Simulation summary

At the r²SCAN level, Pt<sub>5</sub>Mg<sub>6</sub> (space group Cmmm) shows a states at the Fermi level per eV per atom of its element (Pt 5d) of 0.19.
At the r²SCAN level, LaY2In (space group Immm) shows a states at the Fermi level per eV per atom of its element (La 5d) of 1.24, a states at the Fermi level per eV per atom of its element (La 4f) of 0.12, a states at the Fermi level per eV per atom of its element (Y 4d) of 1.11, a states at the Fermi level per eV per atom of its element (In 5s) of 0.011 and a states at the Fermi level per eV per atom of its element (In 5p) of 0.50.
At the r²SCAN level, SrMgNi4 (space group F-43m) shows a states at the Fermi level per eV per atom of its element (Sr 4d) of 0.42 and a states at the Fermi level per eV per atom of its element (Ni 3d) of 0.79.
According to r²SCAN, Au<sub>2</sub>CaSb (space group Pmmm) has a states at the Fermi level per eV per atom of its element (Ca 3d) of 0.15, a states at the Fermi level per eV per atom of its element (Au 5d) of 0.047, a states at the Fermi level per eV per atom of its element (Sb 5s) of 0.028 and a states at the Fermi level per eV per atom of its element (Sb 5p) of 0.35.
At the r²SCAN level, Ca3Au3Zn8 (space group Immm) shows a states at the Fermi level per eV per atom of its element (Ca 3d) of 0.57, a states at the Fermi level per eV per atom of its element (Au 5d) of 0.056 and a states at the Fermi level per eV per atom of its element (Zn 3d) of 0.007.
According to r2SCAN+rVV10, TaSeS (space group R3m) has a states at the Fermi level per eV per atom of its element (Ta 5d) of 1.16, a states at the Fermi level per eV per atom of its element (Se 4p) of 0.13 and a states at the Fermi level per eV per atom of its element (S 3p) of 0.20.
According to r²SCAN, Sc8Fe2Rh (space group C2/m) has a states at the Fermi level per eV per atom of its element (Sc 3d) of 0.67, a states at the Fermi level per eV per atom of its element (Fe 3d) of 0.46 and a states at the Fermi level per eV per atom of its element (Rh 4d) of 0.11.
At the r²SCAN level, Sn<sub>4</sub>Pd<sub>4</sub>La<sub>3</sub> (space group Immm) shows a states at the Fermi level per eV per atom of its element (La 5d) of 0.88, a states at the Fermi level per eV per atom of its element (La 4f) of 0.12, a states at the Fermi level per eV per atom of its element (Pd 4d) of 0.18, a states at the Fermi level per eV per atom of its element (Sn 5s) of 0.069 and a states at the Fermi level per eV per atom of its element (Sn 5p) of 0.42.